First-principles data

Si–Si bond rupture in aqueous medium with F⁻ as the etching species (silicon represented by the cluster Si(SiH₃)F₂–SiH₃), with 1 more explicit water and 1 M etchant, adduct-forming associative path by ωB97M-V/SMD//B3LYP-D4 (remark: this method missed its lab check; no saddle was found, so a constrained structure stands in for it; with so few waters the separated reactants lie too high, so the etchant seems too reactive) -> electronic energy of transition state 1 (silicon–fluorine bond formation) referenced to the infinitely separated reactants -15.6 kJ/mol, electronic energy of TS2 (Si–Si bond cleavage) relative to separated reactants -36.4 kJ/mol, relative electronic energy of the third saddle point, Si-O bond forming and one H transfer, referenced to the infinitely separated reactants -32.4 kJ/mol
aqueous cleavage of the Si-O bond of Si(OH)-O at a corner of the cube Si8O12, whose other corners bear H (a cluster model of SiO2) by HF, microsolvated by 3 extra waters, 1 mol/L etchant, associative route by ωB97M-V/SMD//B3LYP-D4 (remark: this method missed its lab check) -> TS1 electronic energy relative to infinitely separated reactants (Si-F bond forming, H transferring) -1.2 kJ/mol, ΔE_el(separated reactants → intermediate adduct) -9.6 kJ/mol, E_elec of transition state TS2 (Si–O cleavage with 2-fold H transfer) relative to the sum of the isolated reactant energies 5.1 kJ/mol
SiF₃-CF₃ cluster (modelling a low-k film, as deposited or after a plasma) undergoing Si-C bond cleavage by HF₂⁻ in water, microsolvated by 3 extra waters, 1 mol/L etchant, associative route by ωB97M-V/SMD//B3LYP-D4 (remark: this method missed its lab check; no saddle was found, so a constrained structure stands in for it) -> electronic energy of transition state 1 (silicon–fluorine bond formation) referenced to the infinitely separated reactants -20.9 kJ/mol